Calculated properties

Task: estimate the DFT-HSE06 result for O vacancy with added H near the amorphous HfO2/amorphous In2O3 interface (depth in a-HfO2 = 5.4 Å, relative to interface 1) (remark: one site in one model; one charge is only metastable; the passivant doesn't stay bonded at the defect; includes a wider rearrangement of the stack; this method missed its lab check).
Answer: +3/+1 CTL referenced to the VBM of amorphous In2O3 3.38 eV